DFT results

crystal & space group & method & remark & energy of mixing from CsScBr3 and CsScCl3 in the Pm-3m structure [meV/atom] \\
\hline
CsScBrCl2 & P4/mmm, No. 123 & GGA-PBEsol & doubtful: the cell and its end members may not have kept one structure & 6.403 \\